r2SCAN shifted to the HSE06 gap predicts that Li$_4$BaB$_2$N$_4$ (P$\bar{1}$) has a refractive index extrapolated to infinite wavelength of 1.99, a high-frequency dielectric constant ε$_∞$ of 3.97, a refractive index at 589 nm of 2.05, a double refraction at long wavelengths of 0.114, a birefringence at 589 nm of 0.126 and an Abbe coefficient of 26.

r2SCAN+rVV10 shifted to the HSE06 gap predicts that K$_3$Cu$_3$Ta$_2$S$_8$ (C2/c) has a refractive index extrapolated to infinite wavelength of 2.22, a high-frequency dielectric constant ε$_∞$ of 4.94, a refractive index at 589 nm of 2.35, a double refraction at long wavelengths of 0.194, a birefringence at 589 nm of 0.234 and an Abbe coefficient of 12.

r2SCAN+rVV10 shifted to the HSE06 gap predicts that Cs$_2$LiRhCl$_6$ (P$\bar{3}$m1) has a refractive index extrapolated to infinite wavelength of 1.84, a high-frequency dielectric constant ε$_∞$ of 3.38, a refractive index at 589 nm of 1.88, a double refraction at long wavelengths of 0.007, a birefringence at 589 nm of 0.008 and an Abbe coefficient of 26.

r2SCAN+U shifted to the HSE06 gap predicts that BeNiPdO$_4$ (Imma) has a refractive index extrapolated to infinite wavelength of 2.54, a high-frequency dielectric constant ε$_∞$ of 6.45, a refractive index at 589 nm of 2.81, a double refraction at long wavelengths of 0.083, a birefringence at 589 nm of 0.133 and a threshold energy for direct absorption of 1 per micrometer of 2.27 eV.

r2SCAN+rVV10 shifted to the HSE06 gap predicts that BaMnSn2Se4 (Cmcm) has a refractive index extrapolated to infinite wavelength of 3.34, a high-frequency dielectric constant ε$_∞$ of 11.2, a refractive index at 589 nm of 3.94, a double refraction at long wavelengths of 0.142, a birefringence at 589 nm of 0.471 and a threshold energy for direct absorption of 1 per micrometer of 1.17 eV.

r2SCAN shifted to the HSE06 gap gives Zr$_2$ON$_2$ (P1) a refractive index extrapolated to infinite wavelength of 2.57, a high-frequency dielectric constant ε$_∞$ of 6.59, a refractive index at 589 nm of 2.70, a double refraction at long wavelengths of 0.042, a birefringence at 589 nm of 0.054 and an Abbe coefficient of 16.

r2SCAN shifted to the HSE06 gap gives RbAlTi$_2$O$_6$ (C2/c) a refractive index extrapolated to infinite wavelength of 1.81, a high-frequency dielectric constant ε$_∞$ of 3.29, a refractive index at 589 nm of 1.85, a double refraction at long wavelengths of 0.065, a birefringence at 589 nm of 0.072 and an Abbe coefficient of 30.

r2SCAN+rVV10 shifted to the HSE06 gap gives InGeF$_5$ (C2/m) a refractive index extrapolated to infinite wavelength of 1.64, a high-frequency dielectric constant ε$_∞$ of 2.69, a refractive index at 589 nm of 1.67, a double refraction at long wavelengths of 0.050, a birefringence at 589 nm of 0.046 and an Abbe coefficient of 31.

r2SCAN shifted to the HSE06 gap predicts that K$_2$AgCuF$_6$ (Fm$\bar{3}$m) has a refractive index extrapolated to infinite wavelength of 2.63, a high-frequency dielectric constant ε$_∞$ of 6.89, a refractive index at 589 nm of 1.65, a threshold energy for direct absorption of 1 per micrometer of 1.23 eV, a calculated blueshift of the absorption onset from the bandgap of 0.00 eV and a threshold energy for direct absorption of 10 per micrometer of 1.55 eV.

r2SCAN shifted to the HSE06 gap gives Fr$_3$PdF$_5$ (P4/mbm) a refractive index extrapolated to infinite wavelength of 1.60, a high-frequency dielectric constant ε$_∞$ of 2.57, a refractive index at 589 nm of 1.62, a double refraction at long wavelengths of 0.013, a birefringence at 589 nm of 0.014 and an Abbe coefficient of 60.

r2SCAN+rVV10 shifted to the HSE06 gap gives K2PaCl4F2 (C2/m) a refractive index extrapolated to infinite wavelength of 1.62, a high-frequency dielectric constant ε$_∞$ of 2.63, a refractive index at 589 nm of 1.64, a double refraction at long wavelengths of 0.071, a birefringence at 589 nm of 0.076 and an Abbe coefficient of 53.

r2SCAN shifted to the HSE06 gap predicts that RbPdAlF$_6$ (Pnma) has a refractive index extrapolated to infinite wavelength of 1.50, a high-frequency dielectric constant ε$_∞$ of 2.24, a refractive index at 589 nm of 1.51, a double refraction at long wavelengths of 0.033, a birefringence at 589 nm of 0.043 and an Abbe coefficient of 44.